Simulation summary

1. chalcopyrite-type BeSiP₂: DD-r²SCANH difference between the lowest direct and fundamental band gaps (E_dir − Eg) in DD-r2SCANH 0.00 eV
2. ZnAl₂SiN₄ (space group Cm): DD-r²SCANH with spin-orbit coupling difference between the lowest direct and fundamental band gaps (E_dir − Eg) in DD-r2SCANH 0.16 eV